Simulation summary

rev-vdW-DF2 gives Al(CH3)2Cl_ads on ruthenium (0001) (remark: this method missed its lab check; some starts fell apart, so it may be short-lived) an adsorption energy (negative values indicate binding) of -1.87 eV and a formation energy relative to Al(s), CH4(g), HCl(g) and H2(g) of -1.73 eV.